First-principles data

1. Ru in P63/mmc, ordered alloy with Cd on 1 of 16 Ru sites, neutral Ru15Cd cell of symmetry P-6m2, in tension along [0001], other stresses relaxed: r2SCAN (remark: run without spin, though a magnetic state lies lower at the highest stress) true stress at 1% elongation 4.64 GPa, true stress at 2.5% elongation 11.1 GPa, true stress at 5% elongation 20.1 GPa, true stress at 7.5% elongation 26.1 GPa, true stress at 10% elongation 28.7 GPa, true stress at 12.5% elongation 29.8 GPa
2. O vacancy near the interface of amorphous Al2O3 on monolayer WSe2, 1.7 Å into the amorphous Al2O3 from interface 1, total charge 0, reaction: the O vacancy + H2 → 2 H on its cations: RPBE (remark: one path at one site in one model; may include a change elsewhere in the stack; not checked against measurements) ΔE‡ (forward) 0.88 eV, activation energy of the reverse reaction 1.72 eV, reaction energy, ΔE -0.85 eV
3. a shorted capacitor of polar (Pca21) Hf0.5Zr0.5O2 (001) between Mo(110) electrodes, 8 cation planes thick, ordered alloy, bcc Mo strained to fit the film, single domain, polarization counted from cubic fluorite, with In in place of all the outermost cations and 1/2 O removed for each outermost cation at its top interface, at the top electrode: LDA on r²SCAN+rVV10 geometries (remark: the same calculation in r2SCAN+rVV10 missed its lab check; an interface reacted; includes any change in the interface's bonding) electron barrier with polarization pointing away from the electrode minus that with it pointing toward the electrode 0.92 eV
4. germanium (100)-(2×1) whose dimers each hold one SH and one hydrogen, with all SH on the same side of the row, etch step (*Ge)2(*GeH)Ge(SH) + HF(g) + H2O(g) → (*Ge)2GeF(SH) + *GeH2 + H2O(g) (HF breaking the Ge-Ge dimer bond, with H2O as the proton's relay), the site Ge atom begins bonded to S at 2.26 Å and to Ge at 2.45, 2.46, 2.50 Å, 1.28 nm² lateral cell: r²SCAN+rVV10 product-state length of the new Ge-F bond 1.78 Å, product-state length of the new Ge-H bond 1.52 Å